Calculated properties

We ran r2SCAN+rVV10 on a 5-layer stack of WS2 in AbA CaC AcA CbC BcB stacking (sites lettered from the bottom, anions in capitals) (remark: not checked against measurements) and found that its conduction-band minimum (CBM) located 0.53 of the way from Γ to K, measured from the upper-surface vacuum level is -4.120 eV, its layer-resolved CBM weight (layer 1, numbered bottom to top) is 8 %, its layer-resolved CBM weight (layer 2, numbered bottom to top) is 32 %, its layer-resolved CBM weight (layer 3, numbered bottom to top) is 38 %, its layer-resolved CBM weight (layer 4, numbered bottom to top) is 17 % and its layer-resolved CBM weight (layer 5, numbered bottom to top) is 6 %.